Hf3RhSi3 (space group Cmcm) was studied in r2SCAN meta-GGA, where its Hf 5d contribution to N(EF) in states per eV per Hf atom equals 0.38, its Rh 4d contribution to N(EF) in states per eV per Rh atom equals 0.32 and its Si 3p contribution to N(EF) in states per eV per Si atom equals 0.063.

La6P2N (space group P21/c) was studied in r²SCAN+rVV10, where its number of 5d electrons per lanthanum atom in filled states equals 2.0, its centre of gravity of the occupied La 5d states with respect to the Fermi energy equals -1.72 eV, its number of 4f electrons per lanthanum atom in filled states equals 0.2, its centre of gravity of the occupied La 4f states with respect to the Fermi energy equals -1.71 eV, its number of 3p electrons per phosphorus atom in filled states equals 3.7 and its centre of gravity of the occupied P 3p states with respect to the Fermi energy equals -2.81 eV.

Within r2SCAN meta-GGA, tetragonal V2MnFe (space group P4/mmm) is found to have a vanadium electric field gradient (Vzz) of -0.02 ×10²¹ V/m², a manganese electric field gradient (Vzz) of 0.21 ×10²¹ V/m², an EFG asymmetry parameter η at the Mn site of 0.00, an abs(CQ) for Mn of 1.67 MHz, a highest Mn NQR frequency of 0.501 MHz and an iron electric field gradient (Vzz) of -0.13 ×10²¹ V/m².

cubic K2UPuO6 (space group Fm-3m) was studied in r²SCAN+U, where its local magnetic moment on U equals 0.04 μB and its local magnetic moment on Pu equals 3.54 μB.